Simulation summary

- BaCdBiBr (space group R-3m): DFT-PBEsol elastic modulus C44 8.96 GPa, polycrystalline Poisson's ratio ν (Hill average) 0.346, longitudinal acoustic velocity (polycrystalline average) 2.661 km s⁻¹, speed of sound (shear waves, polycrystal) 1.291 km s⁻¹, Debye characteristic temperature from elastic data 132.6 K